Compound & Space group & Case & Method & Mean distance to the nearest neighbour [Å] & Mean distance from the Sn site to its 6 nearest neighbours [Å] \\
\hline
Sn4S3Te & C2/m & on the lattice of Ge4S3Te & r²SCAN & 2.730 & 2.790 \\